| Formula | Space group | Case | Functional | Remark | Result |
|---|---|---|---|---|---|
| BiSnSbTe4 | - | I-on-Te substitution (ITe) (next to 3 Bi and 3 Sn) in a sheet, sublattice concentration 1/16 | PW91 | doubtful | net spin moment of the cell 0.061 μB; largest spin moment on one atom 0.003 μB |
| tetradymite-type Sb2SeTe2 | R-3m | sheet, 3 layers | DFT-HSE06 | - | ionization potential 4.80 eV |
| ScGaN2 | P3m1 | - | MACE-MPA-0 (machine-learned potential) | - | shear modulus (Hill average) 42.79 GPa; Young's modulus (Hill average) 113.0 GPa; elastic constant C11 170.5 GPa; elastic constant C12 71.96 GPa; elastic constant C13 73.00 GPa; elastic constant C33 170.3 GPa |
| WMoS2Te2 | Cm | - | PBE+D3(BJ) | - | bulk modulus 62 GPa |